We ran r²SCAN-D4/SMD//B3LYP-D4 with no outer waters and a literature proton hydration energy on the aqueous half-reaction [Fe(H3SiO4)(H2O)5]²⁺ + e⁻ ⇌ [Fe(H3SiO4)(H2O)5]⁺ (ligand, in any protonation state: silicate) (remark: the same calculation in ωB97M-V/SMD missed its lab check; the method's mean absolute error on like measurements is 0.26 V) and found that its standard reduction potential vs. SHE is 0.43 V.
We ran r²SCAN on r²SCAN+rVV10 geometries on a surface Ni atom (bonded to 4 Si, and to Cl of the adsorbate; 0.2 Å above the adsorbate-free surface's top heavy atom) beside intact adsorbed TaCl5 on pristine NiSi(010) in the Pnma setting with b as the smallest lattice parameter (surface coverage 0.89 nm⁻²) (remark: the thin slab distorts; the surface is metastable, as it has a lower form; at best metastable, as a reacted form is lower) and found that its ground-state Bader charge of Ni is -0.29 e and its Bader charge of Ni with the core hole (hole charge included) is 0.06 e.
We ran DFT (PBEsol) on a single layer of SnS-type GeSe (zigzag strain: +2%, armchair axis: fixed, ions relaxed, initial structure: polar) (remark: not checked against measurements) and found that its 2D membrane stress in the armchair (AC) direction (+ tensile, − compressive) is 0.43 N/m and its in-plane 2D stress along zigzag (negative if compressive) is 1.09 N/m.
We ran r²SCAN-D4/SMD//B3LYP-D4 on the aqueous-phase reaction between HCl and Zr(OH)3(NHZrF3) forming ZrF3Cl and Zr(OH)3(NH2) (undissociated solutes at 1 mol L⁻¹ in pure water, no explicit solvent molecules) (remark: checked against only a few measurements) and found that its Gibbs free energy of reaction at 25 °C is -83.2 kJ/mol.
When an H atom (neighbours Zn at 1.80 Å (which has 4 O); nearest O at 2.31 and 2.42 Å) with the most spin in its sphere at interstitial H (charge 0; as H on metal; nearest metals Zn at 1.8 Å, Ga at 2.5 Å, Ga at 2.6 Å, Ga at 2.8 Å and Zn at 2.9 Å) in am-InGaZnO4 is calculated with LAK on r²SCAN geometries (remark: a learned potential made the glass; the structure isn't a minimum in HSE06; this form is never the stable one in HSE06), the isotropic hyperfine coupling a_iso(¹H) is 1071 MHz, the ¹H hyperfine coupling tensor principal component (smallest in magnitude) is 1069 MHz, the middle eigenvalue of the ¹H hyperfine matrix (ordered by magnitude) is 1071 MHz and the strongest principal hyperfine coupling to the hydrogen-1 nucleus is 1074 MHz.
We ran scalar-relativistic r²SCAN on an isolated pair of neutral Hg atoms (lowest electronic state found, the interaction energy over the bare nuclei's repulsion) (remark: not checked against measurements) and found that its interatomic screening function at 2.8 Å separation is 1.75e-06 and its interatomic screening function at 3 Å separation is -1.51e-06.
We ran r²SCAN with a full core hole on an O atom (of a hydroxyl; neighbours Zn at 2.06 Å (which has 5 O), Ga at 2.08 Å (5 O), In at 2.12 Å (6 O); H at 0.997 Å; 1.0 Å from the defect) at interstitial H (charge +1; as a hydroxyl; nearest metals Zn at 2.5 Å, Ga at 2.5 Å, In at 2.6 Å, Ga at 2.7 Å and In at 2.8 Å) in amorphous In-Ga-Zn oxide (In:Ga:Zn = 2:1:1) (remark: such values missed their lab check; a learned potential made the glass) and found that its O K-edge XANES onset shift (same atom, with defect minus without) is 2.05 eV and its O K-edge NEXAFS centroid shift referenced to the same atom without the defect is 0.83 eV.
We ran detailed balance with unit sticking on rev-vdW-DF2 on CpH(ads) on Mo(321) (remark: this method missed its lab check on binding energies) and found that its log10 k_des (s⁻¹) at 200 °C is -10.0, its log10 k_des (s⁻¹) at 300 °C is -5.2 and its log10 k_des (s⁻¹) at 400 °C is -1.8.